First-principles data

compound	symmetry	system	theory	⁶⁹Ga quadrupole coupling constant [MHz]	∫(ρ↑ − ρ↓) dV over the atom's Voronoi cell [electrons]
wurtzite GaN	P63mc	B on Ga's site next to Fe on Ga's site, charge -1, spin 2, about C1 symmetry, nucleus: Ga with 4 N at 1.91 to 1.97 Å, 3.23 Å from the atom with the most spin, mean of 2 alike	r2SCAN on HSE06 geometries	-11.8	0.007